Simulation summary

Formula	Symmetry	System	Method	Result
Dy2PbTe	I41/amd	-	r2SCAN+rVV10	volume per atom 29.7 Å³/atom
magnesium nickel oxide Mg3NiO4	Pm-3m	-	r2SCANh	E_form -2.63 eV/atom
intermetallic Gd2Ru2In	Immm	-	DFT-r2SCAN	volume per atom 21.7 Å³/atom
lanthanum yttrium oxide La3YO6	R-3	-	HSE06, of the electrons alone, at long wavelengths	double refraction 0.024; optical refractive index 1.925
BaAg2Bi2	P4/nmm	-	DFT-r2SCAN	density ρ 8.70 g/cm³; energy relative to competing phases 9 meV per atom; cohesive energy 2.94 eV/atom; total DOS at the Fermi energy 0.31 per eV per atom
intermetallic Ti2WPd	P4/mmm	C in an interstitial position (C(i))	DFT-r2SCAN	interstitial carbon binding energy 0.04 eV; effective volume of one added carbon atom 9.6 Å³; change in total magnetization of the cell upon insertion of one C atom 0.00 Bohr magnetons
lutetium bismuth oxide LuBi3O6	R-3	K substitutional on Bi (K(Bi))	the study of a defect (r2SCAN, against HSE06's band edges)	defect formation energy for a midgap Fermi level, minimized over the allowed atomic chemical potentials -0.40 eV
intermetallic FeCo4Ni4	I4/mmm	-	DFT-r2SCAN	incompressibility 215 GPa